According to rVV10, bismuth on the molybdenum site (Bi_Mo) (site 1 of 3) in Mo₃VS₃Te₅ [P1] (1 in 6) (remark: doubtful: it relaxed to a cell whose proportions differ from the given one's by over 8%) has a substitution energy E_sub of 3.37 eV.

According to GGA-PBEsol, MoIr₄Cu₃Al₄ (100) [C2] (12.2 Å film) has a surface formation energy of 2.39 J/m^2.

At the PBEsol+DMFT level, the (111) surface of Ni6Zn2N [Fm-3m] (4.2 Å film) shows a largest screened d-shell local moment in the paramagnetic phase of 0.248 Bohr magnetons, a largest instantaneous d-shell moment m_inst of 1.032 Bohr magnetons and a mass enhancement factor of 1.794.

According to GGA-PBEsol, Pt₂NiCu₉ [P3̄m1] (remark: without LO-TO splitting) has an ω_max(Γ) of 259 cm⁻¹.

At the mBEEF level, HfPt₂ (101) [I4/mmm] (12.7 Å film) shows a DOS near EF (about ±0.2 eV) of 0.452 states/eV per atom.

According to HSE06 hybrid DFT, arsenic on the tellurium site (AsTe) (site 1 of 2) in ordered PbS₀.₄Te₀.₆ [C2/m] (1 in 9) (remark: doubtful: it includes the strain energy of another functional's geometry) has a substitution energy E_sub of 1.54 eV.

At the PBEsol+DMFT level, the (100) surface of BaMnAs2O8 [C2/m] (12.1 Å film) (remark: not the ground state) shows a largest screened d-shell local moment in the paramagnetic phase of 2.951 Bohr magnetons and a largest instantaneous d-shell moment m_inst of 3.150 Bohr magnetons.

According to rMS-RPBEl, SrCaRhGa (112̄0) [R3m] (10.6 Å film) (remark: doubtful: it includes the strain energy of another functional's geometry) has a surface formation energy of 0.71 J/m^2.

According to r2SCAN meta-GGA, ordered Ba₀.₅Sr₁.₅Cu (110) [C2/m] (12.5 Å film) has a surface formation energy of 0.55 J/m^2.

At the N12-SX level, ordered Mg₀.₂Cd₀.₈S (100) [I4̄m2] (4.1 Å film) shows a calculated direct band gap of 3.304 eV.

At the r2SCAN meta-GGA level, Pt₅Cu₄ (100) [I4/mmm] (8.1 Å film) shows a surface formation energy of 1.86 J/m^2.

According to r2SCAN+SOC, a neutral missing bismuth atom (VBi) (12-fold site) in La₇Bi₃N₂ [I4/mmm] (24-atom cell) has a DOS near EF (about ±0.4 eV) of 0.862 states/eV per atom.